Compound & Case & Functional & Remark & Result \\
\hline
SiH$_{2}$Cl/Mo(111) & - & optB88-vdW//rev-vdW-DF2 & the same calculation in rev-vdW-DF2 missed its lab check & ΔE$_{f}$ (vs. SiH$_{4}$(g), HCl(g), H$_{2}$(g)) -3.47 eV \\
CH$_{2}$C(O)CHC(C)O/Ru(10$\bar{1}$1) & - & r²SCAN+rVV10//rev-vdW-DF2 & the same calculation in rev-vdW-DF2 missed its lab check & ΔE$_{f}$ (vs. CH$_{4}$(g), H$_{2}$O(g), H$_{2}$(g)) 4.73 eV \\
Cl at an interstitial site in low-density amorphous InGaZnO$_{4}$, ρ = 5.24 g cm⁻³ & at a site where it rests at charge -1 as a chloride ion, with Cl bonded to Zn at 2.47 Å, In at 2.68 Å, Fermi level at the conduction band minimum, against ½Cl2 & DD-PBE0 & a learned potential made the glass; not checked against measurements; one site in one model & energy of formation for charge state -1 -1.86 eV \\
CH$_{3}$CH(CH$_{2}$)OH/Rh(111) & - & r²SCAN+rVV10//rev-vdW-DF2 & the same calculation in rev-vdW-DF2 missed its lab check; the slab's lower magnetic state isn't used & ΔE$_{f}$ (vs. CH$_{4}$(g), H$_{2}$O(g), H$_{2}$(g)) 1.88 eV \\